Computed values

native oxide of molybdenum, modeled as amorphous MoO3 with 4.1 OH per nm², reaction O-H* + Hf(MeCp)2Me2 → O-Hf(MeCp)2Me* + CH4 (Hf(MeCp)2Me2 = dimethylbis(methylcyclopentadienyl)hafnium), 1.46 nm² cell, gas at 10 Pa by transition-state theory on HSE06-D3(BJ)//r2SCAN+rVV10 (remark: r2SCAN+rVV10 missed its lab check on sticking probabilities; from a constrained structure, not a true saddle; one patch of a glass that a learned potential made; with estimated vibrations) => log10(r_net / s⁻¹) per site at 150 °C, competing reactions neglected 0.2, log10(r_net / s⁻¹) per site at 250 °C, competing reactions neglected -0.2, log10(r_net / s⁻¹) per site at 350 °C, competing reactions neglected -0.4, log10(r_net / s⁻¹) per site at 450 °C, competing reactions neglected -0.6
Ru(0001) (clean surface), reaction AlEt3 → AlEt2* + Et* (AlEt3 = triethylaluminium) at a full inhibitor layer of butanethiol (bound by BuSH → C4H9S* + ½ H2; 5.7 per nm²), less one molecule per cell,, 1.57 nm² cell, gas at 10 Pa by transition-state theory on r2SCAN+rVV10 (remark: not checked against measurements; from a constrained structure, not a true saddle; the top may be a constrained point on the way into the layer; with estimated vibrations) => Arrhenius Ea of the reaction from the adsorbed state at 250 °C 0.47 eV, log10(ν / s⁻¹) of the reaction out of the adsorbed state at 250 °C 11.1, common logarithm of the forward reaction rate coefficient (per second, from the adsorbed state) at 250 °C 6.5, log10 kr (reverse reaction, kr in s⁻¹) at 250 °C 6.6, log₁₀ of the forward reaction rate per surface site (s⁻¹) at 250 °C, back reaction ignored -2.3
Cu(111) (clean surface), reaction [C4H9S]* + Ru(C6H6)(chd) → [C4H9S]Ru(C6H6)* + chd (Ru(C6H6)(chd) = (benzene)(1,3-cyclohexadiene)ruthenium) at a full inhibitor layer of butanethiol (bound by BuSH → C4H9S* + ½ H2; 6.1 per nm²), less one molecule per cell,, 1.48 nm² cell, gas at 10 Pa by transition-state theory on r2SCAN+rVV10 (remark: not checked against measurements; from a constrained structure, not a true saddle; its electronic state is in doubt; with estimated vibrations) => log10(ν / s⁻¹) of the reaction out of the adsorbed state at 250 °C 13.5, common logarithm of the forward reaction rate coefficient (per second, from the adsorbed state) at 250 °C -26.6
amorphous HfO2 surface bearing 6.7 OH groups per nm², (cyclopentadienyl)trimethoxohafnium adsorbed on a full inhibitor layer of aniline (bound by aniline + OH* → C6H6N* + H2O; 4.2 per nm²), 1.19 nm² cell by transition-state theory on rev-vdW-DF2//r2SCAN+rVV10 (remark: not checked against measurements; one patch of a glass that a learned potential made; with estimated vibrations) => decadic logarithm of the molecular desorption rate constant in s⁻¹ at 150 °C 12.7
α-cristobalite SiO2(101) with a surface NH2 density of 4.9 nm⁻², reaction N-H* + HfCp(NMe2)3 → N-Hf(C5H5)(NMe2)2* + HNMe2 (HfCp(NMe2)3 = (cyclopentadienyl)tris(dimethylamido)hafnium), 1.63 nm² cell by optB88-vdW//r2SCAN+rVV10 (remark: r2SCAN+rVV10 missed its lab check on barriers; the slab has a lower form; the surface is metastable, as it has a lower form) => surface reaction barrier starting from the adsorbed state 0.62 eV, ETS relative to the separated reactants -0.47 eV
Mo(110) (clean surface), reaction ZnEt2 → C4H9Zn* + H* (by C-H scission; ZnEt2 = diethylzinc) at a full inhibitor layer of butanethiol (bound by BuSH → C4H9S* + ½ H2; 5.9 per nm²), 1.54 nm² cell by optB88-vdW//r2SCAN+rVV10 (remark: not checked against measurements; the inhibitors move aside, over an unknown barrier; the top may be a constrained point on the way into the layer) => ETS relative to the separated reactants 1.90 eV, ΔETS = ETS(with inhibitor) − ETS(without inhibitor), best site on each surface 3.30 eV
W(110) (clean surface), reaction Hf(NMe2)4 → Hf(NMe2)3* + NMe2* (Hf(NMe2)4 = tetrakis(dimethylamido)hafnium) at a full inhibitor layer of aniline (bound by aniline → C6H6N* + ½ H2; 2.7 per nm²), less one molecule per cell,, 1.48 nm² cell by optB88-vdW//r2SCAN+rVV10 (remark: not checked against measurements) => reaction energy from the separated reactants to the adsorbed products -0.03 eV
OH/H-terminated Si0.5Ge0.5(100) (Si-OH and Ge-H on every dimer, alternating from side to side along the row), reaction Ru(tmm)(CO)3 → Ru(tmm)(CO)2* + CO (Ru(tmm)(CO)3 = tricarbonyl(trimethylenemethane)ruthenium) at a full inhibitor layer of (dimethylamino)trimethylsilane (bound by SiMe3(NMe2) + H* → SiC3H9* + C2H7N; 3.3 per nm²), less one molecule per cell,, 1.22 nm² cell, gas at 10 Pa by transition-state theory on optB88-vdW//r2SCAN+rVV10 (remark: not checked against measurements; a spectator ligand has slipped on or left its metal; from a constrained structure, not a true saddle; one random arrangement of the alloy; the constraint may raise the top; the true top may be higher; with estimated vibrations) => log10(r_net / s⁻¹) per site at 150 °C, competing reactions neglected -16.6, log10(r_net / s⁻¹) per site at 250 °C, competing reactions neglected -13.8, log10(r_net / s⁻¹) per site at 350 °C, competing reactions neglected -11.8
bare NiSi(010), in the setting Pnma, whose b is the shortest axis, reaction C4H9S* → C4H9* + S* at a full inhibitor layer of butanethiol (bound by BuSH → C4H9S* + H*; 4.4 per nm²), 1.13 nm² cell by rev-vdW-DF2//r2SCAN+rVV10 (remark: r2SCAN+rVV10 missed its lab check on layers' densities and losses; a lower path may exist; the slab has a lower form) => Ea 0.52 eV
bare TiN(100), reaction Mo(cht)(CO)3 → C10H7MoO3* + H* (by C-H scission, on the surface's metal atoms; Mo(cht)(CO)3 = tricarbonyl(cycloheptatriene)molybdenum) at a full inhibitor layer of 3-hexyne (bound by hexyne → C6H9* + ½ H2; 2.8 per nm²), less one molecule per cell,, 1.78 nm² cell by rev-vdW-DF2//r2SCAN+rVV10 (remark: not checked against measurements; from a constrained structure, not a true saddle; other bonds change too) => ETS relative to the separated reactants 0.61 eV, ΔETS = ETS(with inhibitor) − ETS(without inhibitor), best site on each surface 0.77 eV
bare WC(0001), ending in W, reaction Ru(tmm)(CO)3 → C7H5O3Ru* + H* (by C-H scission; Ru(tmm)(CO)3 = tricarbonyl(trimethylenemethane)ruthenium), 0.88 nm² cell, gas at 10 Pa by transition-state theory on rev-vdW-DF2//r2SCAN+rVV10 (remark: this method missed its lab check on sticking probabilities; the adsorbed molecule has a nearly broken bond; with estimated vibrations) => log10(r_net / s⁻¹) per site at 150 °C, competing reactions neglected 4.2, log10(r_net / s⁻¹) per site at 250 °C, competing reactions neglected 4.2, log10(r_net / s⁻¹) per site at 350 °C, competing reactions neglected 4.1, log10(r_net / s⁻¹) per site at 450 °C, competing reactions neglected 4.1
OH-covered Cu2O(100) (5.6 bridging OH per nm²), a model for native Cu oxide, reaction O-H* + Ru(EtCp)2 → O-Ru(EtCp)* + EtCpH (Ru(EtCp)2 = bis(ethylcyclopentadienyl)ruthenium), 1.43 nm² cell, gas at 10 Pa by transition-state theory on optB88-vdW//r2SCAN+rVV10 (remark: r2SCAN+rVV10 missed its lab check on sticking probabilities) => log10(r_net / s⁻¹) per site at 150 °C, competing reactions neglected -12.4, log10(r_net / s⁻¹) per site at 250 °C, competing reactions neglected -10.2
pristine cubic TaN(100), distorted, MoO2Cl2 adsorbed on a full inhibitor layer of aniline (bound by aniline → C6H6N* + ½ H2; 3.9 per nm²), less one molecule per cell,, 1.54 nm² cell, gas at 10 Pa by transition-state theory on rev-vdW-DF2//r2SCAN+rVV10 (remark: not checked against measurements; its electronic state is in doubt; the ideal slab's distortion is peculiar to this cell; with estimated vibrations) => log10 θeq of the intact molecule at 400 °C, neglecting reactions 0.0
H–Si(110) (every top-layer Si singly H-terminated), reaction Si-H* + MoOCl4 → Si-MoOCl3* + HCl, 1.25 nm² cell by r2SCAN+rVV10 (remark: this method missed its lab check on barriers; a lower path may exist; a spin crossing wasn't calculated; an electron probably moves on adsorption; its electronic state is in doubt) => surface reaction barrier starting from the adsorbed state 1.32 eV
OH-terminated wurtzite ZnO(0001) with a bridging hydroxyl density of 5.6 nm⁻², reaction Hf(NMe2)4 → Hf(NMe2)3* + NMe2* (Hf(NMe2)4 = tetrakis(dimethylamido)hafnium) at a full inhibitor layer of (dimethylamino)trimethylsilane (bound by SiMe3(NMe2) + H* → SiC3H9* + C2H7N; 2.8 per nm²), 1.44 nm² cell, gas at 10 Pa by transition-state theory on optB88-vdW//r2SCAN+rVV10 (remark: not checked against measurements; an unconfirmed saddle; the polar slab has an unscreened field; with estimated vibrations) => Arrhenius Ea of the reaction from the adsorbed state at 250 °C 2.53 eV, common logarithm of the forward reaction rate coefficient (per second, from the adsorbed state) at 250 °C -16.7, log₁₀ of the forward reaction rate per surface site (s⁻¹) at 250 °C, back reaction ignored -25.5
clean NiAl(110), reaction MoF6 → MoF5* + F*, 0.92 nm² cell, gas at 10 Pa by transition-state theory on optB88-vdW//r2SCAN+rVV10 (remark: r2SCAN+rVV10 missed its lab check on sticking probabilities; a higher saddle may lie on the way; a lower path may exist; other bonds change too) => log10 kr (reverse reaction, kr in s⁻¹) at 250 °C 7.4, log10 of the reactive sticking probability at 250 °C 0.0
amorphous WO3 with 4.1 OH per nm² (a model of tungsten's native oxide), reaction O-[C5H13O2Si]* + MoCl5 → O-MoCl4* + [C5H13O2Si]Cl at a full inhibitor layer of trimethoxy(propyl)silane (bound by Si(nPr)(OMe)3 + H* → SiC5H13O2* + CH4O; 2.0 per nm²), less one molecule per cell,, 1.46 nm² cell by HSE06-D3(BJ)//r2SCAN+rVV10 (remark: not checked against measurements; one patch of a glass that a learned potential made) => reaction energy from the separated reactants to the adsorbed products -0.59 eV
amorphous Al2O3 surface bearing 7.2 OH groups per nm², MoO2Cl2 adsorbed on a full inhibitor layer of octylphosphonic acid (bound by OctPO3H2 → OctPO3H2*; 4.5 per nm²), less one molecule per cell,, 1.11 nm² cell by transition-state theory on HSE06-D3(BJ)//r2SCAN+rVV10 (remark: not checked against measurements; one patch of a glass that a learned potential made; the reference layer relaxed to a lower form; the slab has a lower form; with estimated vibrations) => Arrhenius parameter Ea of molecular desorption at 400 °C 0.82 eV, decadic logarithm of the molecular desorption rate constant in s⁻¹ at 250 °C 9.4, decadic logarithm of the molecular desorption rate constant in s⁻¹ at 400 °C 11.2, decadic logarithm of the molecular desorption rate constant in s⁻¹ at 550 °C 12.3
amorphous-like RuO2 layer on Ru(0001) with 3.8 surface OH per nm² (modelling Ru's native oxide), reaction Mo(NMe2)4 → C8H23MoN4* + H* (by C-H scission; Mo(NMe2)4 = tetrakis(dimethylamido)molybdenum), 1.57 nm² cell by r2SCAN+rVV10 (remark: not checked against measurements; a structure isn't fully relaxed; one patch of a glass that a learned potential made) => energy of the adsorbed products relative to the separated reactants, with surface annealing -3.46 eV
amorphous Si3N4 surface with 4.3 F atoms and 4.3 NH groups per nm², reaction Hf(OtBu)4 → Hf(OtBu)3* + OtBu* (opening one of the surface's Si-N bonds; Hf(OtBu)4 = tetrakis(tert-butoxo)hafnium), 1.16 nm² cell, gas at 10 Pa by transition-state theory on rev-vdW-DF2//r2SCAN+rVV10 (remark: this method missed its lab check on sticking probabilities; a higher saddle may lie on the way; crowded by its periodic images; its edge-sharing tetrahedra may be unusually reactive; one patch of a glass that a learned potential made; the product can fall back, so it assumes a further step that takes 1 s; the slab has a lower form; with estimated vibrations) => log10(r_net / s⁻¹) per site at 150 °C, competing reactions neglected -10.0, log10(r_net / s⁻¹) per site at 250 °C, competing reactions neglected -11.6, log10(r_net / s⁻¹) per site at 350 °C, competing reactions neglected -12.7, log10(r_net / s⁻¹) per site at 450 °C, competing reactions neglected -13.5
wurtzite CoO(0001) with 5.7 bridging OH per nm² (a model of cobalt's native oxide), reaction HfCl4 → HfCl3* + Cl* at a full inhibitor layer of 3-hexyne (bound by hexyne + H* → C6H11*; 2.8 per nm²), 1.40 nm² cell by rev-vdW-DF2//r2SCAN+rVV10 (remark: not checked against measurements; the top may be a constrained point on the way into the layer; the top of the way in, as none of the reaction's own was located; this method nearly closes the oxide's gap) => ETS relative to the separated reactants 0.25 eV, ΔETS = ETS(with inhibitor) − ETS(without inhibitor), best site on each surface 2.59 eV
amorphous WO3 with 4.1 OH per nm² (a model of tungsten's native oxide) versus amorphous SiO2 with 4.1 OH per nm², initial uptake of (2,4-dimethylpentadienyl)(ethylcyclopentadienyl)ruthenium with no inhibitor, precursor at 10 Pa by transition-state theory on r2SCAN+rVV10 (no better than guessing on published processes) (remark: this method missed its lab check on sticking probabilities; first steps on ideal surfaces, not a film's selectivity; one patch of a glass that a learned potential made; the limits are for a further step that takes 1 s or no time; the slab has a lower form; this approach missed its lab check on selectivity; uptake on SiO2 is rough) => lower bound on log10 of the oxidized W:SiO2 uptake-rate ratio at 150 °C -1.3, upper limit of log10 of the uptake rate on oxidised W over that on SiO2 at 150 °C 6.4
Rh(111) (clean surface), MoF6 adsorbed, 0.99 nm² cell, gas at 10 Pa by transition-state theory on r2SCAN+rVV10 (remark: r2SCAN+rVV10's magnetism here may be an artefact) => log10 θeq of the intact molecule at 250 °C, neglecting reactions 0.0
bare Co(0001), reaction [C5H14NSi]* + CoCp(CO)2 → C5H5* + [C5H14NSi]Co(CO)2* (CoCp(CO)2 = dicarbonyl(cyclopentadienyl)cobalt) at a full inhibitor layer of (dimethylamino)trimethylsilane (bound by SiMe3(NMe2) → SiC5H14N* + ½ H2; 2.0 per nm²), 1.47 nm² cell, gas at 10 Pa by transition-state theory on r2SCAN+rVV10 (remark: not checked against measurements; from a constrained structure, not a true saddle; with estimated vibrations) => log10(r_net / s⁻¹) per site at 150 °C, competing reactions neglected -20.1, log10(r_net / s⁻¹) per site at 250 °C, competing reactions neglected -13.8, log10(r_net / s⁻¹) per site at 350 °C, competing reactions neglected -9.8
clean TiSi2(001) with the C54 structure, reaction [C2H5O]* + MoCl5 → Cl* + [C2H5O]MoCl4* at a full inhibitor layer of ethanol (bound by EtOH → C2H5O* + H*; 5.1 per nm²), less one molecule per cell,, 1.57 nm² cell by rev-vdW-DF2//r2SCAN+rVV10 (remark: not checked against measurements; from a constrained structure, not a true saddle; the slab has a lower form) => ETS relative to the separated reactants -1.08 eV, surface reaction barrier starting from the adsorbed state 1.11 eV
H-terminated 4H-SiC(0001) (one H per surface Si atom), reaction Si-H* + Ru(PhEt)(Et-chd) → Si-Ru(Et-chd)(PhEt·H)* (Ru(PhEt)(Et-chd) = (1-ethyl-1,4-cyclohexadiene)(ethylbenzene)ruthenium), 0.98 nm² cell, gas at 10 Pa by transition-state theory on r2SCAN+rVV10 (remark: this method missed its lab check on sticking probabilities; a higher saddle may lie on the way; a lower path may exist; crowded by its periodic images; on the hexagonally stacked one of this polytype's two terraces; with estimated vibrations) => log10(ν / s⁻¹) of the reaction out of the adsorbed state at 250 °C 13.8, common logarithm of the forward reaction rate coefficient (per second, from the adsorbed state) at 250 °C -9.7
H-terminated Ge(100)-(2×1), one H per surface dimer atom, reaction Ge-H* + SiHCl3 → Ge-SiHCl2* + HCl, 1.28 nm² cell, gas at 10 Pa by transition-state theory on HSE06-D3(BJ)//r2SCAN+rVV10 (remark: r2SCAN+rVV10 missed its lab check on sticking probabilities; with estimated vibrations) => log10(r_net / s⁻¹) per site at 150 °C, competing reactions neglected -14.8, log10(r_net / s⁻¹) per site at 250 °C, competing reactions neglected -11.9, log10(r_net / s⁻¹) per site at 350 °C, competing reactions neglected -9.9, log10(r_net / s⁻¹) per site at 450 °C, competing reactions neglected -8.4
hydroxylated rutile SnO2 (110) slab with 4.7 terminal OH/nm² and 4.7 bridging OH/nm², reaction O-H* + MoCl5 → O-MoCl4* + HCl at a full inhibitor layer of (dimethylamino)trimethylsilane (bound by SiMe3(NMe2) + H* → SiC3H9* + C2H7N; 2.3 per nm²), less one molecule per cell,, 1.29 nm² cell, gas at 10 Pa by transition-state theory on optB88-vdW//r2SCAN+rVV10 (remark: not checked against measurements; sensitive to the slab's thickness; with estimated vibrations) => Arrhenius Ea of the reaction from the adsorbed state at 400 °C 0.86 eV, common logarithm of the forward reaction rate coefficient (per second, from the adsorbed state) at 400 °C 6.7, log10 kr (reverse reaction, kr in s⁻¹) at 400 °C 5.2, log10 of the first-order rate constant for desorption of the gaseous product in s⁻¹ at 400 °C 13.0, log10 of the reactive sticking probability at 400 °C -0.3